Calculated properties

Q: What does PBEsol give for a neutral Ti-on-Cu antisite in Ti2CuAl3 in R-3m (48-atom cell)?
A: The electronic DOS in a window of about ±0.4 eV centered on the Fermi energy is 0.880 states/eV per atom.